First-principles data

Calculations on Dy2MgTiO6 (P2_1/c) with r2SCAN0 yield a crystal density of 7.41 g/cm3 and a decomposition energy ΔE_d (compound minus competing phases) of -7 meV per atom.
With r2SCAN, we obtain for Pb8In15AlO40 (Cm) a formation energy from the elements of -1.52 eV/atom.